First-principles data

1. Ga2TeSe in Cm, isolated sheet, thickness of 2 layers: optB86b-vdW (remark: doubtful) ionization potential 5.4 eV
2. YCu2Ge2 in I4/mmm: DFT (PBEsol) E_form -0.6 eV atom⁻¹
3. Hf3TiN4 in Pm-3m: DFT (PBEsol) D(E) averaged from about 0.4 eV below to about 0.4 eV above E_F 0.364 states/eV per atom
4. tin(II) sulfate, isolated sheet: DFT (PBE) ionization potential 7.7 eV
5. CsAlSO in Imma: DFT (r2SCAN) (remark: doubtful: it includes the strain energy of another functional's geometry) energy of mixing ΔE_mix (reference states: CsAlO2 and CsAlS2, both in space group Fd-3m) -67.17 meV/atom
6. NaLiTaNbO6 in R3: r²SCAN+rVV10 (remark: doubtful) m_h* (harmonic average over directions) 2.215 mₑ
7. yttrium orthoniobate in P2/c, neutral V(O) (4-fold site), 24-atom supercell: DFT (PBEsol) maximum atomic displacement in the host lattice 0.096 Å
8. Mn9Cu3C2N in P-3m1: AM05 D(E) averaged from about 0.4 eV below to about 0.4 eV above E_F 0.999 states/eV per atom, spin polarization near E_F -5.62 %, highest spin magnetic moment among all atomic sites 2.087 μ_B
9. CuAu-ordered AlGaN2, Si(N), 1 in every 16 substituted: DFT (LDA) lattice parameter along the a axis 3.168 Å, lattice parameter c 4.480 Å, average bond length at the dopant site (4 nearest neighbors) 2.246 Å, atomic volume change ΔΩ/Ω_0 5.161 %
10. Ga3Al2PSb3As in Cm: PET-OMat-S (machine-learned potential) bulk modulus B_0 54 GPa
11. K6InAs3 in P21/m: r²SCAN+D3(BJ)-ATM average electron effective mass 0.18 mₑ
12. iron diantimonide, (001)-cut slab, thickness of about 8 Å, with substitution of the outermost Fe by Ni: DFT (r2SCAN) (remark: doubtful) work function Φ 4.6 eV